{"formula": "elementary step MoO2Br2* + Al* → MoO2Br* + AlBr* on Mo(321)", "xc": "optB88-vdW//rev-vdW-DF2", "remark": "the same calculation in rev-vdW-DF2 missed its lab check; the barrier may be too low, as DFT didn't follow the whole path", "activation barrier from the separately adsorbed reactants [eV]": 0.68}
{"formula": "elementary step NH3* + I* → NH2* + HI* on Cu(111)", "xc": "rev-vdW-DF2", "remark": "this method missed its lab check; only an estimate, as no saddle converged", "activation barrier from the separately adsorbed reactants [eV]": 2.17}
{"formula": "reaction Ru(dmpd)* + O* → Ru(CH3C(CH)CHC(CH2)CH3)* + OH* on Ru(0001)", "case": "dmpd: 2,4-dimethylpentadienyl", "xc": "RPBE//rev-vdW-DF2", "activation barrier from the separately adsorbed reactants [eV]": 1.64}
{"formula": "Al(CH3CH(CH2)CH3)3Cl* + RuCl(CO)3* → Al(CH3CH(CH2)CH3)2Cl* + Ru(CH3CH(CH2)CH3)Cl(CO)3* on the Al-terminated RuAl(100) surface", "xc": "RPBE//rev-vdW-DF2", "remark": "a much lower path may exist", "activation barrier from the separately adsorbed reactants [eV]": 1.89}
{"formula": "elementary step CH2CHCHCH2* + O* → CH2CHCHCH* + OH* on Rh(111)", "xc": "r²SCAN+rVV10//rev-vdW-DF2", "remark": "the same calculation in rev-vdW-DF2 missed its lab check; the slab's lower magnetic state isn't used", "activation barrier from the separately adsorbed reactants [eV]": 1.45}
{"formula": "CoCl2* + Si* → CoCl* + SiCl* on Si-terminated CoSi2(111)", "xc": "r²SCAN+rVV10//rev-vdW-DF2", "remark": "the same calculation in rev-vdW-DF2 missed its lab check", "activation barrier from the separately adsorbed reactants [eV]": 0.58}
{"formula": "reaction MoBr* + H* → Mo* + HBr* on Si-terminated Mo5Si3(110)", "xc": "optB88-vdW//rev-vdW-DF2", "remark": "the same calculation in rev-vdW-DF2 missed its lab check; the saddle is mainly another motion than the bond's breaking", "activation barrier from the separately adsorbed reactants [eV]": 2.55}
{"formula": "elementary step H2O* + F* → HF* + OH* on Ir(211)", "xc": "r²SCAN+rVV10//rev-vdW-DF2", "remark": "the same calculation in rev-vdW-DF2 missed its lab check; the saddle is mainly another motion than the bond's breaking", "activation barrier from the separately adsorbed reactants [eV]": 0.33}
{"formula": "reaction Ti(CH3)Cl3* + Si* → Ti(CH3)Cl2* + SiCl* on Si-terminated C49-TiSi2(021) (axes a < c < b)", "xc": "rev-vdW-DF2", "remark": "this method missed its lab check", "activation barrier from the separately adsorbed reactants [eV]": 0.42}
{"formula": "reaction CoCp2* + O* → Co(cyclo[CCHCHCHCH])(Cp)* + OH* on Co(0001)", "xc": "RPBE//rev-vdW-DF2", "activation barrier from the separately adsorbed reactants [eV]": 1.11}
{"formula": "the reaction dmap* + H2O* → Hdmap* + OH* on Ni(111)", "case": "Hdmap: 1-dimethylamino-2-propanol, dmap: 1-dimethylamino-2-propoxide", "xc": "optB88-vdW//rev-vdW-DF2", "remark": "the same calculation in rev-vdW-DF2 missed its lab check", "activation barrier from the separately adsorbed reactants [eV]": 0.44}